Calculated properties

Q: What does r2SCAN with semicore states give for an O atom (bonded to 3 In at 2.06 to 2.10 Å) in a-InGaZnO₄ (cooling rate 3 K/ps) (quenched structure 7, no defects) (remark: such values missed their lab check; a learned potential made the glass)?
A: The ¹⁷O QCC (C_Q) is 4.71 MHz.